Formula & Symmetry & System & Theory & Result & measured \\
\hline
As3Ga8P2Sb3 & P3m1 & - & MACE-MPA-0 (machine-learned potential) & lowest optical phonon at the zone centre (negative if imaginary) 24.99 cm⁻¹ & - \\
O2Ti & Pnma & - & r2SCAN & lowest optical phonon at the zone centre (negative if imaginary) 41.10 cm⁻¹; mean electronic relative permittivity 4.009; long-wavelength refractive index (mean over directions) 2.002 & O2Ti (anatase, I41/amd): refractive index = 2.55 (visible); O2Ti (rutile, P42/mnm): electronic permittivity = 7 (single crystal, direction not clearly stated) \\
C3GeTa4 & P-43m & - & r2SCAN & lowest optical phonon at the zone centre (negative if imaginary) 97.70 cm⁻¹ & - \\
wurtzite InAs & P63mc & - & r2SCAN & lowest optical phonon at the zone centre (negative if imaginary) 40.58 cm⁻¹ & - \\
Cu2Te & Fm-3m & at 6 GPa & PBE & lowest optical phonon at the zone centre (negative if imaginary) 115.1 cm⁻¹ & - \\
C2SiSn & P3m1 & - & MACE-MPA-0 (machine-learned potential) & lowest optical phonon at the zone centre (negative if imaginary) 163.4 cm⁻¹ & - \\
CsCl-type AlPd & - & uniaxial [110] strain of +1.6% & revPBE & lowest optical phonon at the zone centre (negative if imaginary) 208.0 cm⁻¹ & - \\
PbSSe2Sn2 & P-3m1 & under biaxial strain of -3.6% in the (11-20) plane & PBEsol & lowest optical phonon at the zone centre (negative if imaginary) 32.01 cm⁻¹ & - \\
InBP2 & P3m1 & - & PBEsol & lowest optical phonon at the zone centre (negative if imaginary) 69.33 cm⁻¹ & - \\
CSi7 & Amm2 & - & r2SCAN & lowest optical phonon at the zone centre (negative if imaginary) 106.0 cm⁻¹ & - \\
InGa2Al3P6 & Pm & - & r2SCAN & lowest optical phonon at the zone centre (negative if imaginary) 64.35 cm⁻¹ & - \\
Sb2SeTe2 & - & two-dimensional crystal, in-plane strain: +2.25%, biaxial & LDA & lowest optical phonon at the zone centre (negative if imaginary) 50.30 cm⁻¹ & - \\
MoN3W2 & I4/mmm & - & MACE-MPA-0 (machine-learned potential) & lowest optical phonon at the zone centre (negative if imaginary) -27.06 cm⁻¹ & - \\
Ga2NP & P3m1 & - & PBEsol & lowest optical phonon at the zone centre (negative if imaginary) 89.76 cm⁻¹ & - \\
Ge3Si & P6_3mc & - & PBEsol & lowest optical phonon at the zone centre (negative if imaginary) 50.23 cm⁻¹ & - \\
Hf2GeSiTe8 & Pmmm & - & PET-OMAD-S (machine-learned potential) & lowest optical phonon at the zone centre (negative if imaginary) -56.17 cm⁻¹ & - \\
NaCl-type CHf & - & uniaxial [001] strain of -2% & PBEsol & lowest optical phonon at the zone centre (negative if imaginary) 435.4 cm⁻¹ & - \\
ScSbSe2Te & - & sheet & PBE & lowest optical phonon at the zone centre (negative if imaginary) 49.71 cm⁻¹ & - \\
KLiNb2O6 & R3 & - & SevenNet-0 (machine-learned potential) & lowest optical phonon at the zone centre (negative if imaginary) 41.29 cm⁻¹ & - \\
CdSeTeZn & R3m & under biaxial strain of -2.4% in the (10-10) plane & MACE-MPA-0 (machine-learned potential) & lowest optical phonon at the zone centre (negative if imaginary) 30.55 cm⁻¹ & - \\
Mg2O3Zn & P-6m2 & - & PBE & lowest optical phonon at the zone centre (negative if imaginary) 101.6 cm⁻¹; mean electronic relative permittivity 3.545; long-wavelength refractive index (mean over directions) 1.883 & - \\
1T-S2Sn & - & - & PBE+D3(BJ) & lowest optical phonon at the zone centre (negative if imaginary) 199.6 cm⁻¹; mean electronic relative permittivity 8.060; long-wavelength refractive index (mean over directions) 2.839 & electronic permittivity = 5.7 (along c, infrared reflectivity), refractive index = 2.72 (CdI2 type, single crystal, at 2100 nm, in the basal plane, 300 K, reflectivity) \\
CdMg3O4 & P-4m2 & - & PET-OMat-S (machine-learned potential) & lowest optical phonon at the zone centre (negative if imaginary) 87.76 cm⁻¹ & - \\
AuNaTe & P6_3/mmc & uniaxially strained by +1% along [0001], zero transverse strain & PBE & lowest optical phonon at the zone centre (negative if imaginary) 15.02 cm⁻¹ & - \\
Ca2NbO6Ru & I4/m & - & MACE-MPA-0 (machine-learned potential) & lowest optical phonon at the zone centre (negative if imaginary) -129.5 cm⁻¹ & - \\
BaSbPO2 & P4/mmm & - & MACE-MPA-0 (machine-learned potential) & lowest optical phonon at the zone centre (negative if imaginary) -76.01 cm⁻¹ & - \\
Al4P3Sb & P-43m & uniaxial [001] strain of +2% & AM05 & lowest optical phonon at the zone centre (negative if imaginary) 98.43 cm⁻¹ & - \\
Ga4TeSeS2 & P3m1 & -1.6% biaxial strain in the (0001) plane & PBE+D3(BJ) & lowest optical phonon at the zone centre (negative if imaginary) 20.98 cm⁻¹ & - \\
hexagonal close-packed Ru & - & strained +3.38% in shear between [0001] and [1-100] & PBEsol & lowest optical phonon at the zone centre (negative if imaginary) 196.9 cm⁻¹ & - \\
BaCaHf2O6 & P4/mmm & - & PBEsol & lowest optical phonon at the zone centre (negative if imaginary) -139.5 cm⁻¹ & - \\
AlInSb2 & R3m & strained +2.25% in shear between [1-100] and [0001] & PET-OMat-S (machine-learned potential) & lowest optical phonon at the zone centre (negative if imaginary) 35.68 cm⁻¹ & - \\
AlBN2 & P3m1 & strained +2.25% in shear between [1-100] and [11-20] & PBE & lowest optical phonon at the zone centre (negative if imaginary) 302.0 cm⁻¹ & - \\